Computed values

HSE06 gives magnesium-site bismuth (Bi_Mg) in MgLi2Br4 [#65] (1-in-8 replacement) a lattice parameter along the a axis of 7.848 Å, a b-axis length of 11.03 Å, a unit-cell parameter c of 3.963 Å, an average distance from the impurity site to the 6 nearest atoms of 2.997 Å and a volumetric strain based on volume per atom of 2.733 %.
r2SCAN gives selenium-site phosphorus (P_Se) (site 3 of 3) in Zn5Mg3S5Se3 [#6] (1-in-6 replacement) a lattice parameter along the a axis of 6.829 Å, a b-axis length of 3.926 Å, a unit-cell parameter c of 12.99 Å, an average distance from the impurity site to the 4 nearest atoms of 2.371 Å and a volumetric strain based on volume per atom of -0.714 %.
r2SCAN predicts that osmium-site iron (Fe_Os) in C15 Os2Th (1-in-16 replacement) has a lattice parameter along the a axis of 7.684 Å, an average distance from the impurity site to the 6 nearest atoms of 2.656 Å and a volumetric strain based on volume per atom of -0.410 %.
r2SCAN gives Cu2SrO3 [#10] a lattice parameter along the a axis of 3.938 Å, a b-axis length of 3.514 Å, a unit-cell parameter c of 6.077 Å, a mass density of 5.484 g/cc, an average nearest-neighbor distance ⟨dNN⟩ of 2.016 Å and a Sr–neighbour distance averaged over the 8 closest atoms of 2.635 Å.